hybrid DFT (HSE06) gives HfTaO3N (P21/c) a net magnetic moment μ of 0.00 μB/atom. DFT (r2SCAN) predicts that Ba₇Sr₁₆Fe₁₆SnN₃₂ (#1) has a net magnetic moment μ of 0.00 μB/atom. DFT (r2SCAN) predicts that Li₂Sc₂Hf₅N₈ (#164) has a net magnetic moment μ of 0.00 μB/atom. DFT (r2SCAN) gives Lu₄Pd₃ (#139) a net magnetic moment μ of 0.00 μB/atom. DFT (r2SCAN) predicts that LuBeAl20B41 (P-6) has a net magnetic moment μ of 0.00 μB/atom. hybrid DFT (HSE06) gives Zn₃MoN₄ (#31) a net magnetic moment μ of 0.00 μB/atom. r2SCAN+U gives Ni₃Mn₃V₄O₁₆ (#5) (remark: the magnetic order is undecided) a net magnetic moment μ of 0.42 μB/atom. r2SCAN+rVV10 gives CdIn3SbTe4 (Pa-3) a net magnetic moment μ of 0.00 μB/atom. DFT (r2SCAN) gives AgNb₂O₆ (#14) a net magnetic moment μ of 0.00 μB/atom. r2SCANh predicts that FrTaTeO6 (Imma) has a net magnetic moment μ of 0.00 μB/atom. DFT (r2SCAN) predicts that KGa₂Mo₆N₉ (#174) has a net magnetic moment μ of 0.00 μB/atom. r2SCAN+rVV10 gives RbLi₂Bi₃Se₆ (#12) a net magnetic moment μ of 0.00 μB/atom. r2SCAN+rVV10 predicts that MoSb12As11Te35I (Pm) (remark: the magnetic order is undecided) has a net magnetic moment μ of 0.05 μB/atom. DFT (r2SCAN) predicts that Ga₁₄RuSiN₁₆ (#8) has a net magnetic moment μ of 0.06 μB/atom. r2SCAN+rVV10 gives K₁₁CuSi₁₂O₁₂N₁₂ (#1) a net magnetic moment μ of 0.00 μB/atom. DFT (r2SCAN) predicts that Cu₂Ta₄O₁₁ (#2) has a net magnetic moment μ of 0.00 μB/atom.